Calculated properties

Within ωB97M-V/SMD//B3LYP-D4, the aqueous cleavage of the As-O bond of As(OH)2-OAs(OH)2 (a cluster model of the native oxide of a III-V compound of As) by H2O2 (keeping its O-O bond) (3 further explicit waters, etchant at 1 mol/L, direct path with no adduct) (remark: this method missed its lab check; a lower path may exist) is found to have a Gibbs energy barrier at 25 °C (largest rise from the reactants or any minimum reached first) of 88.5 kJ/mol, a log10 of the Eyring rate per bond in s⁻¹ (25 °C, 1 mol/L of etchant) of -2.7 and a log10 of the second-order Eyring rate constant per bond in L mol⁻¹ s⁻¹ (25 °C, dilute limit) of -2.7. Within DLPNO-CCSD(T)/CBS//B3LYP-D4 plus ωB97M-V/SMD solvation, HF-induced splitting of Si(OSiH3)F2-OSiH3 (SiO2 model cluster) at its Si–O bond under aqueous conditions (1 further explicit water, etchant at 1 mol/L, associative path) (remark: this method missed its lab check) is found to have a Gibbs energy barrier at 25 °C (largest rise from the reactants or any minimum reached first) of 58.6 kJ/mol and a log10 of the Eyring rate per bond in s⁻¹ (25 °C, 1 mol/L of etchant) of 2.5. the aqueous cleavage of the Si-P bond of SiH2(OH)-PH2 (a cluster model of phosphorus-doped silicon) by HF2⁻ (3 further explicit waters, etchant at 1 mol/L, associative path) was studied in PBE0-D3(BJ)/SMD//B3LYP-D4 (remark: this method missed its lab check; rough, as its top isn't a saddle), where its Gibbs energy barrier at 25 °C (largest rise from the reactants or any minimum reached first) equals 47.5 kJ/mol and its log10 of the Eyring rate per bond in s⁻¹ (25 °C, 1 mol/L of etchant) equals 4.5. the oxidative attack of aqueous H2O2, accompanied by the H3O⁺ ion, on the Ga–As bond of the Ga(OH)2(H2O)-AsH2 cluster representing GaAs (3 further explicit waters, etchant at 1 mol/L, its parts already together, an alternative to the lowest path found, one-step oxidation) was studied in PBE0-D3(BJ)/SMD//B3LYP-D4 (remark: this method missed its lab check; a closed shell was kept, though an open one is lower; the metal has fewer neighbors than in many solids, so may react far more easily than its film; the metal may hold too few waters; ωB97M-V's barriers on metals are below measured ones), where its Gibbs energy barrier at 25 °C (largest rise from the reactants or any minimum reached first) equals 98.5 kJ/mol.